r²SCAN+rVV10 predicts that monoclinic ZrO2, space group P21/c, with Ca on 3.12% and Nb on 6.25% of cation sites (stress-free, one quasi-random Zr29Nb2CaO64 cell) has a mean atomic charge of Nb from Bader analysis of 2.88 e, a mean atomic charge of Zr from Bader analysis of 2.68 e, a mean atomic charge of Ca from Bader analysis of 1.58 e and a mean atomic charge of O from Bader analysis of -1.33 e.